DFT results

C7H7BBr2O4 (P-1, No. 2) by r²SCAN+rVV10 => Vzz at the B nucleus 3.11 ×10²¹ V/m², EFG asymmetry parameter η at the B site 0.21, magnitude of the B quadrupole coupling constant 3.06 MHz, highest B NQR frequency 1.54 MHz
Ca2Au2Bi (P4/mbm, No. 127) by r²SCAN+rVV10 => Vzz at the Ca nucleus 2.02 ×10²¹ V/m², EFG asymmetry parameter η at the Ca site 0.81, magnitude of the Ca quadrupole coupling constant 1.99 MHz, highest Ca NQR frequency 0.396 MHz, Vzz at the Bi nucleus 8.58 ×10²¹ V/m², EFG asymmetry parameter η at the Bi site 0.00
Zr2Ti4Cu3N3 (C2/c) by r2SCAN => Vzz at the Zr nucleus 4.70 ×10²¹ V/m², EFG asymmetry parameter η at the Zr site 0.31, magnitude of the Zr quadrupole coupling constant 20.0 MHz, highest Zr NQR frequency 5.88 MHz
Sr4Au2N (I4/mmm) by r2SCAN => Vzz at the N nucleus 1.33 ×10²¹ V/m², EFG asymmetry parameter η at the N site 0.00, magnitude of the N quadrupole coupling constant 0.659 MHz, highest N NQR frequency 0.494 MHz
Fe3Ni12Ge (P4/mmm, No. 123) by r2SCAN => Vzz at the Ge nucleus 0.62 ×10²¹ V/m², EFG asymmetry parameter η at the Ge site 0.00, magnitude of the Ge quadrupole coupling constant 2.92 MHz, highest Ge NQR frequency 0.487 MHz
Sc3CoIn3Sn2 (P-62m, No. 189) by r2SCAN => Vzz at the Sn nucleus -11.0 ×10²¹ V/m², EFG asymmetry parameter η at the Sn site 0.00
Y5BiTe4 (I4/mmm) by r²SCAN+rVV10 => Vzz at the Bi nucleus 1.94 ×10²¹ V/m², EFG asymmetry parameter η at the Bi site 0.00, magnitude of the Bi quadrupole coupling constant 19.8 MHz, highest Bi NQR frequency 3.29 MHz
CuTeSeCl (P21/c) by r²SCAN+rVV10 => Vzz at the Cu nucleus 2.15 ×10²¹ V/m², EFG asymmetry parameter η at the Cu site 0.67, magnitude of the Cu quadrupole coupling constant 11.4 MHz, highest Cu NQR frequency 6.14 MHz, Vzz at the Te nucleus -86.5 ×10²¹ V/m², EFG asymmetry parameter η at the Te site 0.40
YNiCuGa2 (I-4m2, No. 119) by r2SCAN => Vzz at the Y nucleus -0.67 ×10²¹ V/m², EFG asymmetry parameter η at the Y site 0.00, Vzz at the Ni nucleus -1.13 ×10²¹ V/m², EFG asymmetry parameter η at the Ni site 0.00, magnitude of the Ni quadrupole coupling constant 4.43 MHz, highest Ni NQR frequency 2.21 MHz
HfTi3Nb (P-1, No. 2) by r2SCAN => Vzz at the Hf nucleus 7.77 ×10²¹ V/m², EFG asymmetry parameter η at the Hf site 0.42, magnitude of the Hf quadrupole coupling constant 633 MHz, highest Hf NQR frequency 133 MHz, Vzz at the Nb nucleus -4.07 ×10²¹ V/m², EFG asymmetry parameter η at the Nb site 0.60
CaZr(PO4)2 (Pnma, No. 62) by r2SCAN => Vzz at the Ca nucleus -4.53 ×10²¹ V/m², EFG asymmetry parameter η at the Ca site 0.71, magnitude of the Ca quadrupole coupling constant 4.47 MHz, highest Ca NQR frequency 0.906 MHz, Vzz at the Zr nucleus -5.81 ×10²¹ V/m², EFG asymmetry parameter η at the Zr site 0.64
WFe2Ni2 (C2/m, No. 12) by r2SCAN => Vzz at the W nucleus 4.18 ×10²¹ V/m², EFG asymmetry parameter η at the W site 0.02, Vzz at the Fe nucleus 1.60 ×10²¹ V/m², EFG asymmetry parameter η at the Fe site 0.43, Vzz at the Ni nucleus -1.67 ×10²¹ V/m², EFG asymmetry parameter η at the Ni site 0.28
matlockite-type barium fluoride chloride (P4/nmm, No. 129) by r2SCAN => Vzz at the Ba nucleus 0.72 ×10²¹ V/m², EFG asymmetry parameter η at the Ba site 0.00, magnitude of the Ba quadrupole coupling constant 4.12 MHz, highest Ba NQR frequency 2.06 MHz, Vzz at the Cl nucleus -1.25 ×10²¹ V/m², EFG asymmetry parameter η at the Cl site 0.00
Ba8PdAgAu2 (P2/m) by r2SCAN => Vzz at the Pd nucleus -1.38 ×10²¹ V/m², EFG asymmetry parameter η at the Pd site 0.69, magnitude of the Pd quadrupole coupling constant 22.1 MHz, highest Pd NQR frequency 6.15 MHz, Vzz at the Ag nucleus 2.08 ×10²¹ V/m², EFG asymmetry parameter η at the Ag site 0.40
La4Pt3Te (P63/mmc, No. 194) by r2SCAN => Vzz at the Te nucleus 6.06 ×10²¹ V/m², EFG asymmetry parameter η at the Te site 0.00
LaPd2InGa2 (P-3m1, No. 164) by r2SCAN => Vzz at the La nucleus -0.32 ×10²¹ V/m², EFG asymmetry parameter η at the La site 0.00, magnitude of the La quadrupole coupling constant 1.60 MHz, highest La NQR frequency 0.343 MHz, Vzz at the Pd nucleus 0.61 ×10²¹ V/m², EFG asymmetry parameter η at the Pd site 0.00
K3Yb(PO4)2 (C2/m, No. 12) by r2SCAN => Vzz at the P nucleus -2.37 ×10²¹ V/m², EFG asymmetry parameter η at the P site 0.14
Rb2PbGe2S6 (C2/c) by r²SCAN+rVV10 => Vzz at the Rb nucleus -2.90 ×10²¹ V/m², EFG asymmetry parameter η at the Rb site 0.31, magnitude of the Rb quadrupole coupling constant 9.35 MHz, highest Rb NQR frequency 4.75 MHz, Vzz at the Pb nucleus 8.74 ×10²¹ V/m², EFG asymmetry parameter η at the Pb site 0.43
Cs3W2OCl10 (I4/mmm, No. 139) by r²SCAN+U+rVV10 => Vzz at the W nucleus 14.5 ×10²¹ V/m², EFG asymmetry parameter η at the W site 0.59, Vzz at the O nucleus -2.47 ×10²¹ V/m², EFG asymmetry parameter η at the O site 0.05, magnitude of the O quadrupole coupling constant 1.53 MHz, highest O NQR frequency 0.459 MHz
C13H20BrNO4 (P-1, No. 2) by r²SCAN+rVV10 => Vzz at the N nucleus -8.15 ×10²¹ V/m², EFG asymmetry parameter η at the N site 0.14, magnitude of the N quadrupole coupling constant 4.03 MHz, highest N NQR frequency 3.16 MHz, Vzz at the Br nucleus 67.8 ×10²¹ V/m², EFG asymmetry parameter η at the Br site 0.02
ZrCrGe (Pnma, No. 62) by r2SCAN => Vzz at the Zr nucleus -0.81 ×10²¹ V/m², EFG asymmetry parameter η at the Zr site 0.94, magnitude of the Zr quadrupole coupling constant 3.44 MHz, highest Zr NQR frequency 0.919 MHz, Vzz at the Cr nucleus -0.43 ×10²¹ V/m², EFG asymmetry parameter η at the Cr site 0.77
ScPSe (P4/nmm, No. 129) by r2SCAN => Vzz at the Sc nucleus 2.05 ×10²¹ V/m², EFG asymmetry parameter η at the Sc site 0.00, magnitude of the Sc quadrupole coupling constant 10.9 MHz, highest Sc NQR frequency 2.33 MHz, Vzz at the P nucleus -12.8 ×10²¹ V/m², EFG asymmetry parameter η at the P site 0.00
Ti3MoRu (Cmcm, No. 63) by r2SCAN => Vzz at the Mo nucleus 0.46 ×10²¹ V/m², EFG asymmetry parameter η at the Mo site 0.73, magnitude of the Mo quadrupole coupling constant 0.246 MHz, highest Mo NQR frequency 0.068 MHz, Vzz at the Ru nucleus 1.16 ×10²¹ V/m², EFG asymmetry parameter η at the Ru site 0.37
TaFe4 (I4/m) by r2SCAN => Vzz at the Ta nucleus 3.09 ×10²¹ V/m², EFG asymmetry parameter η at the Ta site 0.00, magnitude of the Ta quadrupole coupling constant 237 MHz, highest Ta NQR frequency 50.8 MHz, Vzz at the Fe nucleus 0.58 ×10²¹ V/m², EFG asymmetry parameter η at the Fe site 0.21